monoclinic Al$_{2}$InGaTeSe$_{3}$ (space group Cm) | HSEsol (remark: doubtful: it includes the strain energy of another functional's geometry) | ΔE$_{mix}$ vs. Cm In$_{3}$GaTeSe$_{3}$ and Cm Al$_{3}$GaTeSe$_{3}$: -6.390 meV per atom